DFT results

| Crystal | Case | Functional | Remark | Result |
|---|---|---|---|---|
| regular Ga-O bond near the a-HfO2/a-InGa3Zn2O8 interface | 2.2 Å into the amorphous InGa3Zn2O8 from interface 1, total charge 0, reaction: Ga-O + HF → Ga-F + H-O | RPBE | one path at one site in one model; the bonds that change differ from those named; an end point may not be fully relaxed; more than one step, with one saddle converged; not checked against measurements | energy of the transition state relative to the neutral site alone and HF in the gas 1.67 eV |
| regular Zn-O bond near the a-Al2O3/a-InGaZn4O7 interface | 0.2 Å into the amorphous Al2O3 from interface 1, total charge 0, reaction: among the atoms of Zn-O + HF, a step that breaks Zn-O, O-H, O-Al, Al-O, Al-O, Al-O, Al-O and F-H and forms Ga-O, O-Al, O-Al, O-Al, Al-O, Al-F, Al-O, Al-O, Al-O, Al-F, Al-O and O-H | r2SCAN+rVV10 | one path at one site in one model; a more direct path may be much lower; an end point may not be fully relaxed; more than one step, with one saddle converged; not checked against measurements | energy of the transition state relative to the neutral site alone and HF in the gas 0.25 eV |
| regular Al-O bond near the interface of Al2O3 on GaN(0001) | 1.6 Å into the amorphous Al2O3 from interface 1, the Ga face, (0001), of GaN against Al2O3, total charge 0, reaction: among the atoms of Al-O + HF, a step that breaks O-Al, Al-O and O-Al and forms Ga-O, O-Al, O-Al, O-Al, Al-O and Al-F | HISS | one path at one site in one model; a more direct path may be much lower; not checked against measurements | energy of the transition state relative to the neutral site alone and HF in the gas 1.33 eV |
| a regular Hf-O bond near the interface of amorphous HfO2 on amorphous In2O3 | 2.0 Å into the amorphous HfO2 from interface 1, total charge 0, reaction: among the atoms of Hf-O + HF, a step that breaks In-O, In-O, In-O, In-O, In-O, Hf-O, Hf-O, Hf-F, Hf-O, Hf-O and Hf-F and forms In-O, In-O, In-O, In-O, Hf-O, Hf-O, Hf-F, Hf-F, Hf-O and Hf-O | r2SCAN | one path at one site in one model; a more direct path may be much lower; may include a change elsewhere in the stack; not checked against measurements | energy of the transition state relative to the neutral site alone and HF in the gas 0.33 eV |
| an O vacancy near the interface of monoclinic HfO2(001) on amorphous SiO2 | 2.2 Å into the amorphous SiO2 from interface 1, total charge 0, reaction: among the atoms of Si-Si + HF, a step that breaks Hf-F, O-Si, Si-F, Si-O and Si-H and forms Si-H and Si-F | HSE06 | one path at one site in one model; a more direct path may be much lower; not checked against measurements | energy of the transition state relative to the neutral site alone and HF in the gas -1.07 eV |
| V_O defect in the interface region of Si4O5N2 on Si(001) | 0.3 Å into the amorphous Si4O5N2 from interface 1, total charge 0, reaction: Si-Si + HF → Si-F + H-Si | HSE06 | one path at one site in one model; not checked against measurements | energy of the transition state relative to the neutral site alone and HF in the gas 1.39 eV; energy of the final state relative to the neutral site alone and HF in the gas -1.38 eV |
| a regular In-O bond near the interface of amorphous SiO2 on amorphous InGaZnO4 | 1.8 Å into the amorphous InGaZnO4 from interface 1, total charge 0, reaction: among the atoms of In-O + HF, a step that breaks In-O, In-O, Zn-O, Zn-F, Zn-O and O-H and forms In-O, In-F, Zn-O, Zn-O and O-H | HSE06 | one path at one site in one model; a more direct path may be much lower; may include a change elsewhere in the stack; not checked against measurements | energy of the transition state relative to the neutral site alone and HF in the gas 1.00 eV |
| a regular In-O bond near the interface of amorphous Al2O3 on amorphous In3GaZn2O8 | 1.7 Å into the amorphous In3GaZn2O8 from interface 1, total charge 0, reaction: among the atoms of In-O + HF, a step that breaks In-O, Zn-O, O-Al and O-H and forms Ga-F, In-O, In-O and O-H | HSE06 | one path at one site in one model; a more direct path may be much lower; not checked against measurements | energy of the transition state relative to the neutral site alone and HF in the gas 1.04 eV |
| a regular In-O bond near the interface of amorphous HfO2 on amorphous In3GaZn2O8 | 2.3 Å into the amorphous In3GaZn2O8 from interface 1, total charge 0, reaction: among the atoms of In-O + HF, a step that breaks O-H and forms O-H | HSE06 | one path at one site in one model; a more direct path may be much lower; not checked against measurements | energy of the transition state relative to the neutral site alone and HF in the gas 1.39 eV |
| an O vacancy near the interface of SiO2 on Si0.75Ge0.25(001) strained to Si | 0.9 Å into the Si0.75Ge0.25 from interface 1, total charge 0, reaction: Si-Si + HF → Si-F + H-Si | r2SCAN+rVV10 | one path at one site in one model; not checked against measurements | energy of the transition state relative to the neutral site alone and HF in the gas 0.58 eV; energy of the final state relative to the neutral site alone and HF in the gas -1.79 eV |
| regular Hf-O bond near the a-HfO2/a-InGaZn4O7 interface | 1.7 Å into the amorphous HfO2 from interface 2, total charge 0, reaction: among the atoms of Hf-O + HF, a step that breaks In-F, Zn-F, Hf-O, Hf-O and O-H and forms Zn-O, O-H, Hf-F and Hf-F | RPBE | one path at one site in one model; a more direct path may be much lower; may include a change elsewhere in the stack; not checked against measurements | energy of the transition state relative to the neutral site alone and HF in the gas 2.12 eV |
| regular Al-O bond near the a-Al2O3/a-InGaZnO4 interface | 0.3 Å into the amorphous InGaZnO4 from interface 1, total charge 0, reaction: among the atoms of Al-O + HF, a step that breaks In-O, In-O, In-O, In-O, In-O, O-Al and O-H and forms In-F, In-O, In-O, In-O, In-O, O-Al and O-H | HSE06 | one path at one site in one model; a more direct path may be much lower; may include a change elsewhere in the stack; not checked against measurements | energy of the transition state relative to the neutral site alone and HF in the gas 1.24 eV |
| V_O defect in the interface region of SiO2 on Si(001) | 0.0 Å into the Si from interface 1, total charge 0, reaction: Si-Si + HF → Si-F + H-Si | HISS | one path at one site in one model; an end point may not be fully relaxed; more than one step, with one saddle converged; not checked against measurements | energy of the transition state relative to the neutral site alone and HF in the gas 1.69 eV |
| an O vacancy near the interface of HfO2/SiO2 on Si(001) | 0.3 Å into the Si from interface 1, the upper (001) face of Si against SiO2, total charge 0, reaction: Si-Si + HF → Si-F + H-Si | HSE06 | one path at one site in one model; more than one step, with one saddle converged; not checked against measurements | energy of the transition state relative to the neutral site alone and HF in the gas 1.69 eV |